Simulation summary

MgTaIrZn (F-43m), (110) facet, 8.9-Å-thick slab
functional: GGA-PBEsol
surface energy: 1.91 J/m2

SnGe5Si8 (Cm), V_{Si}^0 defect (site 5 of 8), supercell size: 28 atoms, reference: pure elements
functional: r2SCAN+SOC
remark: doubtful: it includes the strain energy of another functional's geometry
defect formation energy: 1.97 eV

Mg2Cr2O7 (C2/m), (110) facet, 14.8-Å-thick slab
functional: r2SCAN+rVV10
ionization energy: 5.20 eV

Ca2Ni3CuSi2 (P3m1)
functional: HSE
calculated band gap: 0.00 eV

MnPd2O6 (P-31m), V_{Pd}^0 defect, 27-atom simulation cell
functional: TASK
net spin moment of the cell: 4.998 μB
largest spin moment on one atom: 2.803 μB

CaMgPd, film with its surfaces parallel to the (100) planes, thickness ≈ 14 Å, In substituted for the outermost Mg
functional: SG4
calculated band gap: 0.00 eV

Au4Cu5Zn, (100) film, about 13 Å thick (on the ordered crystal's own axes), with Hg for the outermost Au
functional: HSE
calculated band gap: 0.00 eV

Ir7Rh3 (C2/m), (010) facet, 5.7-Å-thick slab
functional: DFT-LDA
density of states within about 0.2 eV of the Fermi level: 1.373 states/eV per atom

Pd3CuZn (Cmcm)
functional: vdW-DF-cx
remark: doubtful
density of states within about 0.2 eV of the Fermi level: 0.446 states/eV per atom

Cs2BaI4 (C2/m), (010) facet, 7.6-Å-thick slab
functional: r2SCAN+D4
electron affinity: 1.96 eV

YSc2H3I6 (Cm)
functional: HSE06+D3(BJ)
volume: 23.1 Å³/atom

SrRhNiGa2 (I-4m2), C_{i}^0 defect, supercell size: 25 atoms, reference: pure elements
functional: GGA-PBEsol
defect formation energy: 2.10 eV

Y2Pd9Te (P4/mmm), In substituting for Pd (site 2 of 4), 1 in 36
functional: r²SCAN
density of states within about 0.4 eV of the Fermi level: 0.418 states/eV per atom

LaMnFeSi2 (I-4m2)
functional: MGGAC
calculated band gap: 0.00 eV

Al4N3P (Cmc21), H_{i}^0 defect, 48-atom simulation cell
functional: HSE
calculated widest gap near the Fermi level: 1.384 eV
calculated gap between filled and empty levels: 1.002 eV
net spin moment of the cell: 1 μB
largest spin moment on one atom: 0.204 μB

Y2ZnO4 (C2/m), Ti_{Y} defect (site 2 of 2), site fraction 1/8
functional: HSE
lattice constant a: 13.25 Å
lattice constant b: 3.549 Å
lattice constant c: 9.610 Å
mean distance from the doped site to its 7 nearest neighbours: 2.279 Å
change in volume per atom: -2.665 %

KGeF3, film with its surfaces parallel to the (100) planes, thickness: approx. 14 Å, indexing: ordered cell
functional: HSE
calculated smallest direct gap: 4.508 eV

Cs3Ag3P2 (R-3m)
functional: DD-RSH-CAM
calculated band gap: 2.42 eV

V2W2CN3 (Fmm2), v_{W}^0 defect, 24-atom simulation cell
functional: r²SCAN
mean outward shift of the defect site's first shell of neighbours: 0.071 Å
largest shift of a host atom: 0.107 Å

YNbN2 (P63/mmc), (11-20) facet, 7.9-Å-thick slab
functional: GGA-PBEsol
density of states within about 0.2 eV of the Fermi level: 0.492 states/eV per atom

NaN3 (R-3m), P_{N} defect (4-fold site), site fraction 1/39
functional: GGA-PBEsol
substitution energy: 1.19 eV

Fe2Ge (I4/mmm), (101) facet, 11.3-Å-thick slab
functional: HISS
net moment: 1.96 μB/atom

L12 Au3Cu, Pb_{Au} defect, site fraction 1/24
functional: HSE
substitution energy: 0.64 eV

La2Pd2Au3 (C2/m), (001) facet, 13.4-Å-thick slab
functional: r²SCAN
mean distance to the nearest neighbour: 2.860 Å
distance between the film's outermost nuclei: 12.51 Å
shortest distance between two atoms: 2.763 Å